1. Co5Fe [R32, No. 155]: PBEsol+DMFT highest long-lived on-site d-electron moment in the paramagnetic (PM) phase 1.599 Bohr magnetons, maximum equal-time d-shell moment 2.311 Bohr magnetons
2. MnMgRb2F6 [P4/mmm, No. 123], Zn dopant on a Mg site, 1/4 substitution: PBEsol+DMFT (remark: not the ground state) highest long-lived on-site d-electron moment in the paramagnetic (PM) phase 4.913 Bohr magnetons, maximum equal-time d-shell moment 4.922 Bohr magnetons
3. Ni3Mg2P(10-10) surface [P63/mmc, No. 194], 8.5-Å-thick slab: PBEsol+DMFT highest long-lived on-site d-electron moment in the paramagnetic (PM) phase 0.079 Bohr magnetons, maximum equal-time d-shell moment 0.950 Bohr magnetons, quasiparticle mass renormalization 1.272
4. TlNiO3 [Pnma], (001) surface, 5.2 Å film: PBEsol+DMFT highest long-lived on-site d-electron moment in the paramagnetic (PM) phase 0.980 Bohr magnetons, maximum equal-time d-shell moment 1.391 Bohr magnetons, quasiparticle mass renormalization 3.552
5. CuNiZr2(0 0 1) surface [P21/m, No. 11], 5.9-Å-thick slab: PBEsol+DMFT highest long-lived on-site d-electron moment in the paramagnetic (PM) phase 0.051 Bohr magnetons, maximum equal-time d-shell moment 1.029 Bohr magnetons, quasiparticle mass renormalization 1.056
6. CuPN2 [I-42d, No. 122], Pd dopant on a Cu site, 1/16 substitution: PBEsol+DMFT highest long-lived on-site d-electron moment in the paramagnetic (PM) phase 0.726 Bohr magnetons, maximum equal-time d-shell moment 0.951 Bohr magnetons
7. Ga2NiCo2IrFe2 [P-4m2, No. 115]: PBEsol+DMFT highest long-lived on-site d-electron moment in the paramagnetic (PM) phase 2.480 Bohr magnetons, maximum equal-time d-shell moment 2.713 Bohr magnetons
8. ordered Mg0.5Zn1.5Rh(0 1 0) surface [P21/m, No. 11], 4.0-Å-thick slab: PBEsol+DMFT highest long-lived on-site d-electron moment in the paramagnetic (PM) phase 0.065 Bohr magnetons, maximum equal-time d-shell moment 0.998 Bohr magnetons, quasiparticle mass renormalization 1.079